Computed values

According to PBEsol, neutral antisite Al on the In sublattice (site 1 of 3) in InAlSb₂ (P3m1, No. 156) (36-atom simulation cell) has a calculated widest gap in the density of states around E_F of 0.411 eV and a calculated E_LUMO − E_HOMO of 0.411 eV.
According to r2SCAN0, MgCd₃Zn₂S₆ (P3m1, No. 156) has a calculated widest gap in the density of states around E_F of 3.369 eV and a calculated E_LUMO − E_HOMO of 3.369 eV.